With rev-vdW-DF2, we obtain for the reaction Ir(hfac)(CO)2* → Ir(CO)2* + hfac* on Ir(111) precovered with 5.6 CO per nm² (1.61 nm² cell, hfac: hexafluoroacetylacetonate) (remark: DFT didn't follow the whole path) a breaking Ir-O bond distance at the TS of 2.87 Å, a magnitude of the imaginary frequency at the transition state in the rigid-slab approximation of 34 1/cm, a Bader charge on the adsorbate in the transition state (net) of -0.78 e and a zero-point energy correction to the forward activation energy of -0.03 eV.